First-principles data

transition-state theory on HSE06-D3(BJ)//r²SCAN+rVV10 predicts that the reaction O-V(C5H5)* + H2O → O-V(OH)* + CpH (co-reactant's ligand exchange; following O-H* + VCp2 → O-V(C5H5)* + CpH; the grafted V is bonded to one O and one OH of the surface) on α-cristobalite SiO2(101) with 4.9 single silanols per nm² (1.63 nm² cell) (remark: r2SCAN+rVV10 missed its lab check on barriers; a lower path may exist; the products lie above the transition state) has a log10 of the rate in s⁻¹ per unoccupied site for gas-phase reactant at 1 Torr crossing the barrier at 100 °C of -4.4, a log10 of the rate in s⁻¹ per unoccupied site for gas-phase reactant at 1 Torr crossing the barrier at 200 °C of -3.2, a log10 of the rate in s⁻¹ per unoccupied site for gas-phase reactant at 1 Torr crossing the barrier at 300 °C of -2.4, a log10 of the rate in s⁻¹ per unoccupied site for gas-phase reactant at 1 Torr crossing the barrier at 400 °C of -1.8, a log10 of the rate constant in s⁻¹ from the adsorbed state at 100 °C of -3.7 and a log10 of the rate constant in s⁻¹ from the adsorbed state at 200 °C of -0.4.
transition-state theory on r²SCAN+rVV10 predicts that the etch step (*Ge)GeCl3 + HCl(g) → *GeH + GeCl4(g) (HCl breaking the last Ge-Ge back bond) on hydrogen-terminated germanium (111) with one Ge-H bond per top-layer atom (simulation box with 1.25 nm² in-plane area) (remark: this method missed its lab check on barriers) has a log10 of the forward rate per vacant site (s⁻¹) from the gas at a reactant partial pressure of 1 Torr and 25 °C of -30.2, a log10 of the forward rate per vacant site (s⁻¹) from the gas at a reactant partial pressure of 1 Torr and 250 °C of -16.1, a log10 of the forward rate per vacant site (s⁻¹) from the gas at a reactant partial pressure of 1 Torr and 600 °C of -8.4, a log10 of the rate constant in s⁻¹ for reaction from the adsorbed state at 25 °C of -24.7 and a log10 of the rate constant in s⁻¹ for reaction from the adsorbed state at 250 °C of -9.2.